Calculations on BaFe2HfO6 (P4/mmm, No. 123) with BLYP yield a density of states N(E) averaged over approximately EF ± 0.2 eV of 0.650 states/eV per atom, a spin polarisation near the Fermi level of -68.05 % and a largest local magnetic moment (spin contribution) of 2.314 μB.
With optB88-vdW, we obtain for RuAl2B6 (R-3m) a density of states N(E) averaged over approximately EF ± 0.2 eV of 0.451 states/eV per atom.
With DFT-PBEsol, we obtain for PtCo2Al6 (Immm) a density of states N(E) averaged over approximately EF ± 0.2 eV of 0.595 states/eV per atom.
Calculations on HfN (P6_3/mmc, No. 194) (-1.5% biaxial strain in the (0001) plane) with DFT-PBE (remark: doubtful: the k-mesh, or the interpolation on it, may be too coarse) yield a density of states N(E) averaged over approximately EF ± 0.2 eV of 0.265 states/eV per atom and an average electron speed at the Fermi level of 5.436 10⁵ m/s.
Calculations on Ca2PbSn5 (Pmmm, No. 47) with DFT-PBE yield a density of states N(E) averaged over approximately EF ± 0.2 eV of 0.351 states/eV per atom.
Calculations on NbMoS2Se2 (P3m1, No. 156) with DFT-PBE yield a density of states N(E) averaged over approximately EF ± 0.2 eV of 0.471 states/eV per atom.
With DFT-r2SCAN, we obtain for Co2Si (P6_3/mmc, No. 194) (at 6 GPa) a density of states N(E) averaged over approximately EF ± 0.2 eV of 0.723 states/eV per atom.
Calculations on TiNbN2 (P4/mmm, No. 123) (+0.8% biaxial strain in the (110) plane) with DFT (LDA) yield a density of states N(E) averaged over approximately EF ± 0.2 eV of 0.467 states/eV per atom, an E_strain of 2.986 meV per atom and an average in-plane stress (tensile positive) of 6.394 GPa.
With LDA (VWN), we obtain for AuBiPF (P3m1, No. 156) a density of states N(E) averaged over approximately EF ± 0.2 eV of 0.518 states/eV per atom and an average electron speed at the Fermi level of 5.241 10⁵ m/s.
Calculations on B2 MgTl (Pm-3m) (+1.5% biaxial strain in the (001) plane, other dimensions held) with AM05+SOC yield a density of states N(E) averaged over approximately EF ± 0.2 eV of 0.384 states/eV per atom and an average electron speed at the Fermi level of 11.95 10⁵ m/s.
With DFT (LDA), we obtain for Li3Cr2Zn3 (P4mm, No. 99) a density of states N(E) averaged over approximately EF ± 0.2 eV of 0.543 states/eV per atom, a spin polarisation near the Fermi level of -18.05 % and a largest local magnetic moment (spin contribution) of 3.784 μB.
With DFT-PBE, we obtain for LaCo2Si (R-3m, No. 166) a density of states N(E) averaged over approximately EF ± 0.2 eV of 0.937 states/eV per atom and an average electron speed at the Fermi level of 2.381 10⁵ m/s.
With PBEsol+SOC, we obtain for hcp Nb (P63/mmc) a density of states N(E) averaged over approximately EF ± 0.2 eV of 1.416 states/eV per atom and an average electron speed at the Fermi level of 4.648 10⁵ m/s.
With DFT (LDA), we obtain for TiTaN2 (P-6m2, No. 187) (at 8 GPa) a density of states N(E) averaged over approximately EF ± 0.2 eV of 0.416 states/eV per atom and an average electron speed at the Fermi level of 4.039 10⁵ m/s.
With PBE+D3(BJ), we obtain for alpha-SnO (-2.25% biaxial strain in the (001) plane, other dimensions held) a density of states N(E) averaged over approximately EF ± 0.2 eV of 0.071 states/eV per atom, an E_strain of 10.25 meV per atom and an average in-plane stress (tensile positive) of -4.275 GPa.
With BLYP, we obtain for In3Al2PSb4 (R3m, No. 160) a density of states N(E) averaged over approximately EF ± 0.2 eV of 0.040 states/eV per atom.
With DFT-PBEsol, we obtain for TiTaW (Imma) (-3.6% uniaxial strain along [001], other dimensions held) a density of states N(E) averaged over approximately EF ± 0.2 eV of 0.882 states/eV per atom, an E_strain of 21.94 meV per atom and a σ_uniaxial (tensile > 0) of -12.20 GPa.
With SCAN, we obtain for InGaBi2 (P3m1) a density of states N(E) averaged over approximately EF ± 0.2 eV of 0.108 states/eV per atom.
Calculations on ZrIrSi2 (Pmc2_1, No. 26) with LDA+SOC (remark: doubtful: the average over energy may be far from the value at the Fermi level itself, and can even change the other way) yield a density of states N(E) averaged over approximately EF ± 0.2 eV of 0.526 states/eV per atom.
With DFT-PBEsol, we obtain for AgCd (Pm-3m) a density of states N(E) averaged over approximately EF ± 0.2 eV of 0.249 states/eV per atom.
Calculations on hexagonal MoP with DFT (LDA) yield a density of states N(E) averaged over approximately EF ± 0.2 eV of 0.391 states/eV per atom and an average electron speed at the Fermi level of 6.212 10⁵ m/s.
With rSCAN, we obtain for Hf2Ti3N5 (C2/m, No. 12) (+0.75% uniaxial strain along [001]) a density of states N(E) averaged over approximately EF ± 0.2 eV of 0.379 states/eV per atom.
With DFT-PBE, we obtain for CuZn (Pm-3m, No. 221) (on the lattice of AuZn) a density of states N(E) averaged over approximately EF ± 0.2 eV of 0.290 states/eV per atom and an average electron speed at the Fermi level of 12.45 10⁵ m/s.
With DFT-PBE, we obtain for VMnP (P4/nmm, No. 129) (+3% biaxial strain in the (110) plane, other dimensions held) (remark: doubtful) a density of states N(E) averaged over approximately EF ± 0.2 eV of 0.834 states/eV per atom, a spin polarisation near the Fermi level of -31.85 %, a largest local magnetic moment (spin contribution) of 1.690 μB, an E_strain of 31.63 meV per atom and an average in-plane stress (tensile positive) of 12.77 GPa.
With DFT-r2SCAN, we obtain for MoRe (Cmmm, No. 65) a density of states N(E) averaged over approximately EF ± 0.2 eV of 0.840 states/eV per atom and an average electron speed at the Fermi level of 7.346 10⁵ m/s.
With PBE+D3(BJ), we obtain for CoNiO4 (R-3m, No. 166) (-4.5% uniaxial strain along [11-20], other dimensions held) a density of states N(E) averaged over approximately EF ± 0.2 eV of 0.380 states/eV per atom, a spin polarisation near the Fermi level of -78.06 %, a largest local magnetic moment (spin contribution) of 0.749 μB, an E_strain of 21.27 meV per atom and a σ_uniaxial (tensile > 0) of -14.69 GPa.
With rev-vdW-DF2, we obtain for MoReS3Se (P3m1, No. 156) a density of states N(E) averaged over approximately EF ± 0.2 eV of 0.407 states/eV per atom.
With DFT-r2SCAN, we obtain for Pt3CoAl4 (R3, No. 146) a density of states N(E) averaged over approximately EF ± 0.2 eV of 0.562 states/eV per atom.
With DFT (LDA), we obtain for TiTaNb2N4 (R-3m, No. 166) a density of states N(E) averaged over approximately EF ± 0.2 eV of 0.423 states/eV per atom.
Calculations on NbTi3Si2Ge2 (Pmm2) with DFT-r2SCAN yield a density of states N(E) averaged over approximately EF ± 0.2 eV of 0.466 states/eV per atom.
With DFT (LDA), we obtain for BaHfH6 (C2/m, No. 12) a density of states N(E) averaged over approximately EF ± 0.2 eV of 0.027 states/eV per atom.
Calculations on LiVNBr (P-6m2) with DFT (LDA) yield a density of states N(E) averaged over approximately EF ± 0.2 eV of 0.522 states/eV per atom, a spin polarisation near the Fermi level of -15.69 % and a largest local magnetic moment (spin contribution) of 0.735 μB.